{"formula": "hexagonal La2O3", "case": "vanadium dopant on a lanthanum site, charge 0, spin 1, about C3v symmetry, nucleus: V with 4 O at 1.91 to 1.97 Å, part of the defect and with the most spin", "xc": "DD-PBE0 on HSE06 geometries", "remark": "transition-metal guests' couplings missed their lab check; the orbital term is left out, and may be large", "A_iso(⁵¹V) [MHz]": -124, "⁵¹V anisotropic hyperfine coupling constant b (A∥ = A_iso + 2b) [MHz]": 49.7}
{"formula": "4H-SiC", "sg": "P63mc", "case": "B on C's site next to vanadium (V, which isn't a vacancy) on Si's site, 4H polytype, charge -1, spin 1/2, on the quasi-cubic site of C and the quasi-cubic site of Si, about Cs symmetry, nucleus: V with 3 C at 1.97 to 1.98 Å and 1 B at 2.00 Å, part of the defect and with the most spin", "xc": "DD-PBE0 on HSE06 geometries", "remark": "transition-metal guests' couplings missed their lab check; a mean over unlike nuclei or directions; sensitive to the k-mesh; the orbital term is left out, and may be large", "A_iso(⁵¹V) [MHz]": -54.1, "⁵¹V anisotropic hyperfine coupling constant b (A∥ = A_iso + 2b) [MHz]": -83.0}